compound, case, functional, remark, result
α-cristobalite SiO2(101) with 2.4 OSiMe3 and 2.4 OH per nm², "C atom (in C3H6O; bonded to 3 H and C; one of 2 alike) of reacted acetone (turned into C4H9O (with CH3 from the slab, on Si)), coverage 0.61 per nm²", PBEsol ΔSCF on r2SCAN+rVV10 geometries, not checked against measurements; one of several forms of this termination; other products may be lower, core-level C 1s binding-energy shift (relative to C bonded to 3 H and C in gaseous acetone) -2.00 eV
"Si(100)-(2×1), with one H on each dimer atom", "S atom (in F4S, which has no bond to the surface; bonded to 4 F) of reacted SF6 (split into F4S (with no bond to the surface) and 2 × F (on Si)), coverage 0.85 per nm²", HSE06 ΔSCF on r2SCAN+rVV10 geometries, "its lab check passed, but had no case like this; other products may be lower; less sure, as electrons probably drifted into a level that the hole pulls down; a charge-transfer final state, so the main line may lie higher", "core-level S 2p3/2 binding energy (from the vacuum level of the adsorbate-free surface, calibrated to one measured line) 174.65 eV"
the reaction Ni(iPr-amd)2* → Ni(CH3CH(CH3)NC(CH3)NC(CH3)CH3)(iPr-amd)* + H* on Ni-terminated δ-Ni2Si(100) (axes b < a < c), "iPr-amd: N,N'-diisopropylacetamidinate", rev-vdW-DF2, this method puts whole depositions too far uphill, reaction energy (each species adsorbed separately) -0.75 eV
amorphous In-Ga-Zn-O (In:Ga:Zn = 3:2:1), "Ga atom (bonded to 4 O; 3.39 Å from the defect) at an O vacancy (charge 0; the missing O was bonded to 2 In and 1 Ga; nearest metals In at 1.7 Å, In at 1.8 Å, Ga at 2.4 Å, In at 3.0 Å and Ga at 3.4 Å)", r2SCAN, such values missed their lab check; a learned potential made the glass, quadrupole coupling C_Q of ⁷¹Ga 15.4 MHz; field-gradient asymmetry η 0.64
wurtzite Al0.83Sc0.17N with 8.33% In on the cation sublattice, "σ = 0, Al36Sc8In4N48 SQS (one configuration), homogeneous P reversal, wurtzite → h-BN-like → inverted wurtzite", r2SCAN, not checked against measurements, "switching barrier 194.1 meV per formula unit; energy of the reversed state relative to the start, with the dopants left in place 2.8 meV per formula unit; spontaneous polarization (half the charge switched along c) 122.1 μC/cm²"
interstitial O in amorphous In-Ga-Zn-O with an In:Ga:Zn atomic ratio of 2:1:1, "site that forms a peroxide in charge state 0, with O–In bond lengths of 2.25 and 2.34 Å for one O and 2.23, 2.29 and 2.30 Å for the other", HSE06, "a learned potential made the glass; not checked against measurements, and a related check on crystals missed; a single hole may be bound too weakly; one site in one model; a lower form of another sort isn't counted", effective correlation energy U -0.81 eV
baddeleyite (O2Zr), "As atom occupying an O lattice site (AsO), charge 0, spin 1/2, on the O site with 3 Zr at a mean 2.09 Å, about C1 symmetry, nucleus: Zr with 6 O at 2.07 to 2.29 Å and 1 As at 2.53 Å, 2.53 Å from the atom with the most spin", PBEsol on HSE06 geometries, this charge is never the stable one; the isotropic part is numerically unsure by about 3 MHz; the isotropic part lacks core polarization, isotropic ⁹¹Zr hyperfine coupling a -45.3 MHz
Pt(111) without adsorbates, "one impact of a neutral 6.8 eV Xe atom, polar angle of incidence 45°, impact parameters of 1.34 Å and 1.03 Å with respect to two first-layer Pt atoms, surface temperature 0 K, depth counted downward from the top host atom", r2SCAN molecular dynamics, "one trajectory, not a mean", distance from the projectile to its nearest atom (at 133.1 fs) 2.24 Å; distance from the projectile to its nearest atom (at 193.1 fs) 2.75 Å; distance from the projectile to its nearest atom (at 250.3 fs) 3.23 Å; distance from the projectile to its nearest atom (at 278.4 fs) 3.61 Å; distance from the projectile to its nearest atom (at 335.1 fs) 4.55 Å
CH3N(C)CH3* + O* → CH3N(C)CH2* + OH* on Ru(0001), -, optB88-vdW//rev-vdW-DF2, the same calculation in rev-vdW-DF2 missed its lab check, activation barrier from the separately adsorbed reactants 1.71 eV
gas-phase ion-pair formation e⁻ + MoCp2Cl → MoCp2⁺ + Cl⁻ + e⁻, -, r2SCAN-D4//ωB97X-D3(BJ), not checked against measurements, thermochemical threshold energy at 0 K 5.83 eV
B-O5Ta2, Pt atom occupying a Ta lattice site (PtTa), DD-RSH-CAM, -, zero phonon line (electron capture at charge 0) 3.40 eV; relaxation energy (electron capture at charge 0) 1.49 eV; mean phonon energy (electron capture at charge 0) 49 meV; lower bound on the Huang Rhys factor (electron capture at charge 0) 30.7; classical barrier to nonradiative capture (electron capture at charge 0) 0.61 eV; emission peak if radiative (electron capture at charge 0) 1.91 eV
AlH2 adsorbed on Al-terminated Al3Ta(110), -, RPBE//rev-vdW-DF2, the same calculation in rev-vdW-DF2 missed its lab check, formation energy (against Al(s) and H2(g)) 0.06 eV